Calculated properties

| Compound | Case | Functional | Remark | ¹⁷O QCC (C_Q) [MHz] |
|---|---|---|---|---|
| InGaZnO₄ quenched into the amorphous state at 270 K ps⁻¹ | O atom (bonded to 1 In and 3 Zn at 1.89 to 2.17 Å) (the lower in coupling of 2 such), defect-free, quenched sample 8 | LAK on r2SCAN geometries | such values missed their lab check; a learned potential made the glass | 2.47 |